Calculated properties

According to DFT-r2SCAN, NiPdSe2 (No. 2) has a Ni–Se nearest-neighbor distance of 2.37 Å and a Pd–Se nearest-neighbor distance of 2.47 Å.